Rb$_{3}$Sc(OH)$_{6}$ (R$\bar{3}$c, No. 167) by DFT (r2SCAN) → H-site V$_{zz}$ 4.66 ×10²¹ V/m², EFG asymmetry (H) 0.01, H quadrupolar coupling constant C$_{Q}$ (absolute value) 0.322 MHz, highest ν$_{NQR}$(H) 0.242 MHz
InHCl (I4/mmm, No. 139) by r²SCAN+rVV10 → In-site V$_{zz}$ -6.87 ×10²¹ V/m², EFG asymmetry (In) 0.00, In quadrupolar coupling constant C$_{Q}$ (absolute value) 128 MHz, highest ν$_{NQR}$(In) 21.4 MHz, H-site V$_{zz}$ 3.15 ×10²¹ V/m², EFG asymmetry (H) 0.00